Calculated properties

According to RPBE//rev-vdW-DF2, the dissociation step SiI2OCH(CH3)2(a) → CH3CH(CH3)O(a) + SiI2(a) on the Si-terminated C49-TiSi2(021) slab (bulk cell with a < c < b) has an energy barrier for the surface reaction from the adsorbed initial state of 0.57 eV.
According to RPBE//rev-vdW-DF2, the reaction SiHCl* → SiH* + Cl* on Si-terminated Mo3Si(110) has an energy barrier for the surface reaction from the adsorbed initial state of 0.64 eV.
According to RPBE//rev-vdW-DF2, the reaction cyclo[C(C(C)(CH3))CCC(C)CHCH]* → CH3C(C)C(CC)CHCHCC* on Ru(0001) has an energy barrier for the surface reaction from the adsorbed initial state of 0.96 eV.
According to RPBE//rev-vdW-DF2, the reaction cyclo[CH(SiH2)CHCHCHCH]* → cyclo[CH(SiH)CHCHCHCH]* + H* on Si-terminated tetragonal MoSi2(112) (remark: the surface itself rearranges; the saddle has no imaginary mode on a rigid slab) has an energy barrier for the surface reaction from the adsorbed initial state of 0.38 eV.
At the RPBE//rev-vdW-DF2 level, the reaction acac* → CH3C(CH)O* + CH3CO* on Al/Rh-terminated RhAl(110) (acac: acetylacetonate) shows an energy barrier for the surface reaction from the adsorbed initial state of 0.47 eV.
At the r²SCAN+rVV10//rev-vdW-DF2 level, OH* → H* + O* on O-precovered Ir(111) (9.7 O atoms/nm²) (cell cross-section 1.03 nm^2) (remark: the same calculation in rev-vdW-DF2 missed its lab check on clean surfaces' barriers; the layer rearranges into a higher form than its reference, and a lower one may exist; the barrier may be too high, as the path starts above the reactants' lowest state; the search may have missed a lower arrangement of the layer) shows an energy barrier for the surface reaction from the adsorbed initial state of 1.77 eV and an activation energy of the reverse reaction from the separately adsorbed products of 1.04 eV.
At the RPBE//rev-vdW-DF2 level, N(CH3)2* + SiH2* formation from SiH2N(CH3)2* on the (210) plane of HfSi with a terminating Si layer (unit cell edges b < c < a) shows an energy barrier for the surface reaction from the adsorbed initial state of 0.80 eV.
According to optB88-vdW//rev-vdW-DF2, the reaction N(CH3)3* → CH3N(CH2)CH3* + H* on Al-terminated Al3Ta(110) (remark: the same calculation in rev-vdW-DF2 missed its lab check) has an energy barrier for the surface reaction from the adsorbed initial state of 1.57 eV and a transition-state energy referenced to the vapour-phase reactant of 0.43 eV.
According to rev-vdW-DF2, the reaction AlH(CH2CHCH2)* → AlH* + CH2CHCH2* on Al/Ir-terminated IrAl(110) (remark: this method missed its lab check) has an energy barrier for the surface reaction from the adsorbed initial state of 0.52 eV.
According to RPBE//rev-vdW-DF2, the surface reaction SiF2(CH3)2_ads → SiF(CH3)2_ads + F_ads on single-crystal Mo(110) (remark: the reactant is unbound in this method, so this means little) has an energy barrier for the surface reaction from the adsorbed initial state of 1.03 eV.
According to rev-vdW-DF2, splitting of chemisorbed CH3CH2CH2 into adsorbed CH3CHCH2 and a hydrogen adatom on Si-terminated WSi2(112) with the tetragonal structure (remark: this method missed its lab check; the barrier may be too low, as DFT didn't follow the whole path) has an energy barrier for the surface reaction from the adsorbed initial state of 1.74 eV.
At the optB88-vdW//rev-vdW-DF2 level, the reaction Ti(N(CH3)2)2(Cp)* → Ti(N(CH3)2)2* + (Cp)* on N/Ti-terminated TiN(100) (remark: the same calculation in rev-vdW-DF2 missed its lab check; DFT didn't follow the whole path) shows an energy barrier for the surface reaction from the adsorbed initial state of 1.11 eV.
At the r²SCAN+rVV10//rev-vdW-DF2 level, the surface reaction COH_ads → CO_ads + H_ads on single-crystal Rh(111) (remark: the same calculation in rev-vdW-DF2 missed its lab check; the slab's lower magnetic state isn't used) shows an energy barrier for the surface reaction from the adsorbed initial state of 1.05 eV.
According to r²SCAN+rVV10//rev-vdW-DF2, the reaction AlBr* → Al* + Br* on Al-terminated Al3Ti(110) (remark: the same calculation in rev-vdW-DF2 missed its lab check) has an energy barrier for the surface reaction from the adsorbed initial state of 0.75 eV and a transition-state energy referenced to the vapour-phase reactant of -1.80 eV.
At the rev-vdW-DF2 level, the reaction Ni(EtCp)* → Ni* + (EtCp)* on Al/Ni-terminated NiAl(110) (remark: this method missed its lab check) shows an energy barrier for the surface reaction from the adsorbed initial state of 1.77 eV.
According to RPBE//rev-vdW-DF2, the reaction SiBr2I2* → SiBrI2* + Br* on Si-terminated TiSi(210) (axes b < c < a) (remark: an adsorbate has partly split; an earlier saddle may be higher; it probably has a faster way to split; the saddle is mainly another motion than the bond's breaking) has an energy barrier for the surface reaction from the adsorbed initial state of 0.07 eV.